DFT results

With PBEsol (partly with r2SCAN force constants) + T-matrix and Boltzmann transport, we obtain for a substitutional Be impurity at the Si site in 4H-SiC (space group P6₃mc, #186) (4H structure, h site of the Si sublattice, defect charge -2, 1 × 10^20 defects per cm³, scattering by free carriers omitted, mean over directions) (remark: the same calculation in r2SCAN missed its lab check on dopants that give free carriers; the defect's scattering is probably a little low; the change in the bonds probably reaches beyond the atoms calculated) a lattice thermal conductivity at 300 K (with only the defect's force-constant change) of 320 W/(m K).

Calculations on a substitutional Ru impurity at the Al site in corundum (Al₂O₃) (-1 charge state, 1 × 10²⁰ defects per cm³, excluding scattering by free carriers, isotropic average) with HSE06 (partly with r2SCAN force constants) + T-matrix and Boltzmann transport (remark: the same calculation in r2SCAN missed its lab check on dopants that give free carriers; the defect's scattering is probably a little low) yield a lattice thermal conductivity at 300 K (with only the defect's force-constant change) of 33.0 W/(m K).

Calculations on a substitutional O impurity at the N site in wurtzite InN (space group P6₃mc, #186) (+1 charge state, excluding phonon scattering by free carriers, isotropic average) with HSE06 (partly with r2SCAN force constants) + T-matrix and Boltzmann transport (remark: the same calculation in r2SCAN missed its lab check on dopants that give free carriers; the defect's scattering is probably a little low) yield a lattice thermal conductivity at 300 K (1e17 defects/cm³) of 132 W/(m K), a lattice thermal conductivity at 300 K (1e18 defects/cm³) of 132 W/(m K), a lattice thermal conductivity at 300 K (1e19 defects/cm³) of 128 W/(m K), a lattice thermal conductivity at 300 K (1e20 defects/cm³) of 106 W/(m K) and a lattice thermal conductivity at 300 K (1e21 defects/cm³) of 58.0 W/(m K).

Calculations on a substitutional Bi impurity at the Si site in zinc-blende Ge₀.₅Si₀.₅ (ordered approximant, net defect charge +1 e, 1×10²⁶ defects/m³, e-ph scattering omitted) with r2SCAN + T-matrix and Boltzmann transport (remark: this method missed its lab check on dopants that give free carriers; the real, disordered material conducts heat much less well) yield a lattice thermal conductivity at 300 K (free paths limited by boundaries to 20 nm) of 8.01 W/(m K), a lattice thermal conductivity at 300 K (free paths limited by boundaries to 100 nm) of 16.2 W/(m K) and a lattice thermal conductivity at 300 K (free paths limited by boundaries to 1000 nm) of 25.1 W/(m K).

With HSE06 (partly with r2SCAN force constants) + T-matrix and Boltzmann transport, we obtain for a vanadium interstitial defect in Si-I (+2 charge state with 3 unpaired e⁻, excluding scattering by free carriers) (remark: the same calculation in r2SCAN missed its lab check on dopants that give free carriers; leaves out scattering by the defect's spin or reorientation) a lattice thermal conductivity at 300 K (1e17 defects/cm³) of 174 W/(m K), a lattice thermal conductivity at 300 K (1e18 defects/cm³) of 172 W/(m K), a lattice thermal conductivity at 300 K (1e19 defects/cm³) of 158 W/(m K), a lattice thermal conductivity at 300 K (1e20 defects/cm³) of 101 W/(m K) and a lattice thermal conductivity at 300 K (1e21 defects/cm³) of 40.7 W/(m K).

With HSE06 (partly with r2SCAN force constants) + T-matrix and Boltzmann transport, we obtain for a substitutional F impurity at the As site in zinc-blende InAs (off-centre F configuration, q = +2, n_def = 1 × 10^20 cm^-3, phonon–electron scattering omitted) (remark: the same calculation in r2SCAN missed its lab check on dopants that give free carriers) a lattice thermal conductivity at 300 K (with only the defect's mass change) of 24.7 W/(m K).

With HSE06 (partly with r2SCAN force constants) + T-matrix and Boltzmann transport, we obtain for Ag at a substitutional site in cubic diamond (C) (neutral charge state, spin moment 3 μ_B, defect density 1×10²⁰ cm⁻³) (remark: the same calculation in r2SCAN missed its lab check; leaves out scattering by the defect's spin or reorientation; from a small supercell, whose images affect the defect strongly) a lattice thermal conductivity at 300 K (free paths limited by boundaries to 20 nm) of 64.2 W/(m K), a lattice thermal conductivity at 300 K (free paths limited by boundaries to 100 nm) of 178 W/(m K) and a lattice thermal conductivity at 300 K (free paths limited by boundaries to 1000 nm) of 347 W/(m K).

With HSE06 (partly with r2SCAN force constants) + T-matrix and Boltzmann transport, we obtain for a Ta interstitial defect in cubic BAs (1×10²⁰ cm⁻³ of defects in the +1 charge state, neglecting phonon-carrier scattering) (remark: the same calculation in r2SCAN missed its lab check on dopants that give free carriers; from a small supercell, whose images affect the defect strongly) a lattice thermal conductivity at 300 K (free paths limited by boundaries to 20 nm) of 13.3 W/(m K), a lattice thermal conductivity at 300 K (free paths limited by boundaries to 100 nm) of 23.5 W/(m K) and a lattice thermal conductivity at 300 K (free paths limited by boundaries to 1000 nm) of 32.5 W/(m K).